DFT results

LAK on r2SCAN geometries predicts that GaSb (F-43m) with Y replacing 3.12% of the Ga atoms (5.5×10²⁰ cm⁻³) (periodic array of neutral dopants, at the undoped r2SCAN+rVV10 lattice, site symmetry 3m, no spin-orbit coupling) (remark: not checked against measurements; another form is close in energy, and other methods may prefer it) has a L-valley offset from the conduction band edge in the undoped material of 0.126 eV, a Δ(EL − Ec) of the L conduction valley on doping of -0.054 eV, a position of the conduction band's Δ minimum (k = 0.81 ΓX) with respect to Ec before doping of 0.455 eV and a (EΔ − Ec)_doped − (EΔ − Ec)_undoped for the conduction valley at k = 0.81 ΓX of -0.182 eV.

TASK on r2SCAN geometries predicts that GaSb (F-43m) with Zn on 6.25% of the Ga sites (1.1×10²¹ cm⁻³) (periodic array of neutral dopants, at the undoped r2SCAN+rVV10 lattice, no spin-orbit coupling) (remark: not checked against measurements) has a L-valley offset from the conduction band edge in the undoped material of 0.225 eV, a Δ(EL − Ec) of the L conduction valley on doping of -0.032 eV, a position of the conduction band's Δ minimum (k = 0.81 ΓX) with respect to Ec before doping of 0.683 eV and a (EΔ − Ec)_doped − (EΔ − Ec)_undoped for the conduction valley at k = 0.81 ΓX of -0.052 eV.